Simulation summary

compound	symmetry	case	functional	remark	result
Ge dangling bond back-bonded to three O atoms near the GeO$_{2}$/Ge(110) interface	-	2.0 Å into the amorphous GeO2 from interface 2, total charge 0, reaction: Ge• + H2 → Ge-H + H	r²SCAN+rVV10	one path at one site in one model; an end point may not be fully relaxed; the end is hardly a minimum; not checked against measurements	E$_{FS}$ relative to neutral DB + H$_{2}$(g) 1.04 eV
surface-hydroxylated α-Al$_{2}$O$_{3}$(0001) with bridge-bonded OH at an areal density of 15.3 nm⁻²	-	band of the rock of CH2 bonded to C and Ru (mixed with the twist of CH2 bonded to C and Ru; the 2nd highest in wavenumber of 3 such; one mode per cell) at the reacting site after the step Ru(dmbd)(CO)3 → Ru(dmbd)(CO)2* + CO (dmbd = 2,3-dimethylbutadiene), 1.4 nm² cell	rev-vdW-DF2	such values missed their lab check in r2SCAN+rVV10; the product may have lower forms	harmonic vibrational frequency 797 1/cm
c-boron nitride	-	Be$_\text{B}$–V$_\text{N}$, charge -1, spin 1/2, about Cs symmetry, nucleus: B with 3 N at 1.54 to 1.57 Å, with the most spin	HSE06 hybrid DFT	in a test radical the isotropic part was over 25% off the all-electron value	isotropic hyperfine parameter a for ¹¹B 293 MHz; ¹¹B anisotropic hyperfine constant b (A∥ = a + 2b) 36.5 MHz
monoclinic HfO2	P21/c	Al on Hf's site next to W on Hf's site, charge 0, spin 1/2, about C1 symmetry, nucleus: W with 7 O at 1.93 to 2.20 Å, part of the defect and with the most spin	HSE06 hybrid DFT	transition-metal guests' couplings missed their lab check; much of the isotropic part may be the PAW potential's error; the PAW potential made test molecules' isotropic parts too large; the orbital term is left out, and may be large; the isotropic part lacks core polarization; in a test radical the isotropic part was over 25% off the all-electron value	principal ¹⁸³W hyperfine coupling constant (smallest in magnitude) -104 MHz; principal ¹⁸³W hyperfine coupling constant (second largest in magnitude) -199 MHz; largest-magnitude ¹⁸³W HFC principal component -229 MHz
an O vacancy with added 2 H near the interface of SiO2 on the polar faces of GaN	-	1.4 Å into the amorphous SiO2 from interface 2, the N face, (000-1), of GaN against SiO2	HSE06 hybrid DFT	one site in one model; includes a wider rearrangement of the stack; the passivant doesn't stay bonded at the defect; a nearby site is lower; a lower state of another sort isn't counted; not checked against measurements	binding energy (positive if bound) relative to 2 separate atoms of interstitial H 3.9 Å into the amorphous SiO2 (Fermi level at the VBM of GaN) -3.70 eV
the aqueous cleavage of the W-O bond of WO2(OH)-OWO2OH (a cluster model of WO3) by HF	-	no further explicit waters, etchant at 1 mol/L, a path on which the metal first binds the new group	PBE0-D3(BJ)/SMD//B3LYP-D4	this method missed its lab check; the change with temperature is unreliable; the metal has fewer neighbors than in many solids, so may react far more easily than its film; the metal may hold too few waters; ωB97M-V's barriers on metals are below measured ones; forms with a further bridge, which can be much lower, were left out	base-10 logarithm of the per-bond Eyring rate in s⁻¹ at 80 °C and an etchant concentration of 1 mol L⁻¹ 6.3
Si0.5Ge0.5(100)-(2×1), with one Cl on each dimer atom	-	etch step (*Ge)(*Si)GeCl2 + Cl(g) → (*Si)GeCl3 + *Ge• (Cl• breaking the Ge-Ge back bond; once the site has reacted with 1 Cl2), at a site where one Ge atom starts bonded to Cl at 2.18, Cl at 2.27, Si at 2.44, Ge at 2.53 Å, 1.22 nm² cell	transition-state theory on HSE06-D3(BJ)//r²SCAN+rVV10 with a CCSD(T) cluster correction	this method missed its lab check on barriers; includes the strain of a crowded layer; one random arrangement of the alloy; semilocal DFT tends to lower or remove radicals' barriers; the saddle may be that of another motion; without the halogen atom's spin-orbit coupling	log10 of the rate in s⁻¹ at which a free site reacts over the barrier with the gas at 1 Torr, 25 °C 4.9; log10 of the rate in s⁻¹ at which a free site reacts over the barrier with the gas at 1 Torr, 250 °C 4.6; log10 of the rate in s⁻¹ at which a free site reacts over the barrier with the gas at 1 Torr, 600 °C 4.4
trivalent silicon defect (neighbors: 2 Ge + 1 Si) near the interface of Si-lattice-matched strained Si$_{0.75}$Ge$_{0.25}$(001) with a HfO$_{2}$-on-SiO$_{2}$ dielectric	-	0.6 Å into the Si0.75Ge0.25 from interface 4, the lower (001) face of Si0.75Ge0.25 against SiO2, total charge 0, reaction: Si-F → bare Si + F in a nearby bond	HSE06 hybrid DFT	one path at one site in one model; more than one step, with one saddle converged; not checked against measurements	forward activation energy 2.46 eV; energy of the transition state relative to the final state 0.69 eV
ordered ZnSe$_{0.25}$S$_{0.75}$	P$\bar{4}$3m, cubic	Ti$_\text{Zn}$ defect, an ordered alloy	HSE06 hybrid DFT	-	shortest Ti–S separation, defect charge +2 2.28 Å; off-center displacement of Ti (charge state +2) 0.03 Å; shortest Ti–S separation, defect charge +1 2.36 Å; off-center displacement of Ti (charge state +1) 0.05 Å; shortest Ti–S separation, defect charge 0 2.43 Å; off-center displacement of Ti (charge state 0) 0.04 Å
monoclinic HfO2(001) on amorphous SiO2	-	O vacancy (charge +2; 4.6 Å into the amorphous SiO2 from the interface; nearest its centre are Si at 1.7 Å, O at 1.9 Å and O at 2.1 Å) in a stack	PBEsol on HSE06 geometries	atoms' shifts narrowly missed their lab check; one small model of the interface	initial-state Si 2p XPS shift produced by the defect at a single atomic site 2.5 Å from its center 3.04 eV; initial-state O 1s XPS shift produced by the defect at a single atomic site 2.9 Å from its center 2.61 eV; initial-state Si 2p XPS shift produced by the defect at a single atomic site 2.9 Å from its center 1.49 eV; initial-state Si 2p XPS shift produced by the defect at a single atomic site 3.0 Å from its center 2.24 eV; initial-state O 1s XPS shift produced by the defect at a single atomic site 3.2 Å from its center 1.19 eV; initial-state Si 2p XPS shift produced by the defect at a single atomic site 3.2 Å from its center 1.55 eV
α-cristobalite SiO$_{2}$(101) slab with 4.9 single Si–OH groups per square nanometer of surface	-	reaction O-AlMe2* + H2O2 → O-AlMe(OOH)* + CH4 (co-reactant's ligand exchange; following O-H* + AlMe3 → O-AlMe2* + CH4; the grafted Al is bonded to one O and one OH of the surface), 1.63 nm² cell	transition-state theory on HSE06-D3(BJ)//r²SCAN+rVV10 with a ωB97M-V cluster correction	r2SCAN+rVV10 missed its lab check on barriers	log10 of the first-order rate constant in s⁻¹ for barrier crossing from the adsorbed state at 300 °C 4.8; log10 of the first-order rate constant in s⁻¹ for barrier crossing from the adsorbed state at 400 °C 5.9
amorphous In-Ga-Zn oxide (In:Ga:Zn = 2:1:2)	-	O atom (bonded to 1 In and 2 Ga; 2.95 Å from the defect) at an O vacancy with one H 2.9 Å away (charge -1; as H on metal; the missing O was bonded to 2 Ga and 1 Zn; the metals nearest to the vacant site are In at 2.1 Å, In at 2.1 Å, Zn at 2.2 Å, Zn at 3.3 Å and Ga at 3.4 Å)	r2SCAN meta-GGA	such values missed their lab check; a learned potential made the glass; it may ionize in a larger cell; metals trap two of the electrons, and in HSE06 such forms are almost never as stable as charge +1; includes a lasting rearrangement of the glass	C_Q(¹⁷O) 4.80 MHz; electric field gradient asymmetry parameter 0.28
Si-Si scission of Si(NH$_{2}$)$_{3}$-SiH$_{3}$ by HF$_{2}$⁻, aqueous phase, Si-rich SiN_x cluster model	-	3 further explicit waters, etchant at 1 mol/L, associative path	PBE0-D3(BJ)/SMD//B3LYP-D4	this method missed its lab check; probably overstates the barrier, as another protonated group would leave first; a lower path may exist	ΔG‡ at 25 °C (maximum rise in G from the reactants or any prior minimum) 69.4 kJ/mol; base-10 logarithm of the per-bond Eyring rate in s⁻¹ at 25 °C and an etchant concentration of 1 mol L⁻¹ 0.6
solid Sc(C5H7O2)3	-	molecular crystal, space group Pbca, 8 formula units per primitive cell, hypothetical packing copied from the V analogue	PBE0-D4//rev-vdW-DF2	the same calculation in rev-vdW-DF2 missed its lab check on differences between like compounds; melting and decomposition are ignored; this method overstates metal-organics' vapor pressures, on average over tenfold	decimal logarithm of the saturated vapour pressure in Pa at 25 °C -2.3; decimal logarithm of the saturated vapour pressure in Pa at 75 °C 0.9; decimal logarithm of the saturated vapour pressure in Pa at 125 °C 3.2; decimal logarithm of the saturated vapour pressure in Pa at 175 °C 5.0
gaseous Co(C6H12N3OS)3 (C6H12N3OS has SMILES CN(C)C(=O)N=C([S-])N(C)C)	-	from the crystal with space group P21/c, 4 formula units per primitive cell	r²SCAN on an unrelaxed geometry taken from a crystal	-	relative energy of S = 1, referenced to S = 0 100 kJ/mol; relative energy of S = 2, referenced to S = 0 157 kJ/mol
clean (100) surface of copper	-	O atom (bonded to N) of intact adsorbed NO, coverage 0.99 per nm²	r²SCAN ΔSCF on r²SCAN+rVV10 geometries	-	O 1s core-level binding energy (CLBE, Fermi-level reference, aligned to one measured peak) 530.01 eV
Si(110) with a full monolayer of atomic H in atop positions	-	ordered monolayer of the alkyne C20H38 (Si-H* + R-C≡CH → Si-CH=CHR*, R = octadecyl)	optB88-vdW on rev-vdW-DF2 geometries	not checked against measurements; a small difference, which magnifies errors	differential reaction energy per molecule from 3.19 to 4.79 molecules/nm² (negative = favorable) -4.0 eV
InP	F-43m	Ga on P's site at the P core of the 90° Shockley partial, Burgers vector 1/6⟨112⟩, line along ⟨110⟩, glide plane (111), core structure: glide set, with the double-period reconstruction, one defect per 16.7 Å of line	r2SCAN meta-GGA	not checked against measurements	Fermi level above the bulk VBM at which the defect at the core changes between charge states -1 and -2 0.73 eV; bulk defect level (+1/0) above E$_{v}$ 0.26 eV; bulk defect level (0/-1) above E$_{v}$ 0.54 eV; bulk defect level (-1/-2) above E$_{v}$ 0.87 eV
bare TiN(100) surface	-	ordered monolayer of the carboxylic acid C13H23F3O2 (R-COOH → RCOO* + ½ H2, R = 12,12,12-trifluorododecyl), 3.2 molecules per nm², 2 per cell	optB88-vdW on rev-vdW-DF2 geometries	not checked against measurements; noisy by about 0.05 eV	WF of the uncoated surface 3.19 eV
Ta-doped Mo(111) (one substitutional Ta in the topmost layer)	-	-	BEEF-vdW on rescaled rev-vdW-DF2 geometries	the same calculation in rev-vdW-DF2 missed its lab check on pure metals	substitution energy of Ta for Mo relative to bulk Ta and bulk Mo -0.08 eV; segregation energy relative to the equivalent site 5.2 Å below the surface (negative if this site is favored) 0.29 eV
gaseous CrO2H(NMe2)	-	name: (dimethylamido)hydridodioxochromium	ωB97M-V//ωB97X-D3(BJ)	-	ΔE$_{relax}$ (anion, neutral geometry → anion geometry) -0.50 eV
amorphous multicomponent oxide with In, Ga and Zn cations in a mole ratio of 3:2:1	-	O atom (bonded to 3 In and 1 Ga at 1.87 to 2.30 Å), defect-free, quenched sample 4	LAK on r²SCAN geometries	such values missed their lab check; a learned potential made the glass	C_Q(¹⁷O) 2.51 MHz
SiH$_{3}$F(ads) on HfSi(210) (Si-term., b < c < a)	-	-	RPBE//rev-vdW-DF2	the same calculation in rev-vdW-DF2 missed its lab check	adsorbate binding energy (negative = attractive) -0.77 eV; reaction energy to form it from the gases HF, SiH$_{4}$ and H$_{2}$ -1.75 eV
wurtzite aluminium nitride	P6$_{3}$mc, hexagonal	Li$_\text{Al}$–Sc$_\text{Al}$, charge -1, spin 1/2, about Cs symmetry, nucleus: N with 3 Al at 1.82 to 1.85 Å and 1 Li at 1.95 Å, 3.21 Å from the atom with the most spin, mean of 2 alike	DD-PBE0 on HSE06 geometries	the sign means little, as η is near 1	¹⁴N quadrupole coupling constant e²qQ/h 0.56 MHz